Calculated properties

Q: What does ωB97M-V/SMD//B3LYP-D4 give for the fourth intermediate in the aqueous cleavage of the Si-N bond of Si(NHSiH3)2F-NHSiH3 (a cluster model of silicon nitride) by water (helped by H2SO4) (3 further explicit waters, etchant at 1 mol/L, its parts already together, associative path; at this point: adduct)?
A: The Si-N Wiberg bond order (bond to the leaving group) is 0.41, the IAO atomic charge at the Si centre is 1.78 e and the leaving N atom charge (IAO) is -0.92 e.

Task: estimate the HSE06-D3(BJ)//r2SCAN+rVV10 result for the etch step (*O)GeF3 + H2O(g) → *OH + GeF3(OH)(g) (H2O breaking the last Ge-O back bond; once the site has reacted with 2 HF; Ge in place of the reacting Si atom; the site also has a dative bond to *OH) on α-cristobalite SiO2(101) at a single-silanol coverage of 4.9 groups/nm² (simulation cell of 1.63 nm²) (remark: not checked against measurements).
Answer: initial-state adsorption energy E_ad (negative for binding) -0.77 eV, reaction energy ΔE_r (free reactants → free products) 0.20 eV, rxn energy (sep. reactants → sep. products, best site found) 0.09 eV, energy of reaction from infinitely separated reactants to surface-bound products prior to desorption -0.65 eV and E_des of the gaseous product 0.85 eV